First-principles data

Task: estimate the RPA@r²SCAN result for tetragonal HgPbTe2 (P4/mmm).
Answer: energy relative to the composition-weighted average of PbTe and HgTe in their Fm-3m forms 57.89 meV per atom